At the rVV10 level, W2O2I7Br in P1 shows a lowest optical-branch frequency at the BZ center (negative for an imaginary mode) of 45.78 cm⁻¹.

At the r²SCAN level, CsRbH2I4 in I422 shows a lowest optical-branch frequency at the BZ center (negative for an imaginary mode) of 20.16 cm⁻¹, an average high-frequency dielectric constant of 3.112, a long-wavelength index of refraction (isotropic average) of 1.764 and a refractive index difference n<sub>e</sub> − n<sub>o</sub> of -0.230.

At the GGA-PBEsol level, Ti4Ta4SiGe3 in Amm2 (on the lattice of Zr4Ta4SiGe3) shows a lowest optical-branch frequency at the BZ center (negative for an imaginary mode) of -47.19 cm⁻¹.

At the SevenNet-0 (machine-learned potential) level, CdMgPt2Al in I-4m2 shows a lowest optical-branch frequency at the BZ center (negative for an imaginary mode) of 38.03 cm⁻¹.